PBEsol predicts that the (100) surface plane of BaVN₃ (Cmcm) (film thickness 6.4 Å) has an average nearest-neighbor distance ⟨dNN⟩ of 1.770 angstrom, a vertical distance between the film's topmost and bottommost nuclei of 5.129 angstrom and a minimum atomic pair distance r_min of 1.214 angstrom.

PBEsol predicts that Ba at the Sr position in Sr₂IrPt₃Ge₄ (C222) (sublattice concentration 1/6) has a substitution energy of 0.31 eV.

OFR2 predicts that Mg at the Bi position in Bi₂Se₃O₁₀ (C2/c) (sublattice concentration 1/4) has a net μ_spin per cell of 1 Bohr magnetons and a largest local magnetic moment (spin contribution) of 0.214 Bohr magnetons.

rVV10 gives a freestanding sheet of AuCoF₆ (P1̄) (2 monolayers) a cleavage energy of 0.39 J/m^2.

r2SCAN gives the (100) surface plane of TiRh₂Al (I4/mmm) (film thickness 6.2 Å) a surface energy per unit area of 2.36 J/m^2.

PBEsol gives a (010)-oriented slab of thallous fluoride (thickness ≈ 9 Å, In substituted for the outermost Tl) a calculated band gap of 2.27 eV.

HSE12s predicts that a (001)-oriented slab of NbV₂Ga₂ (approximately 10 Å in thickness, {110}-oriented with respect to the parent tetragonal axes) has a DOS near EF (about ±0.2 eV) of 0.405 states/eV per atom, a spin polarization near EF of -2.71 % and a largest local magnetic moment (spin contribution) of 2.345 Bohr magnetons.

LDA gives Ni substituting for Cu in chalcopyrite CuAlSe2 (I-42d) (25% Ni) a calculated highest occupied to lowest unoccupied eigenvalue gap of 0.000 eV.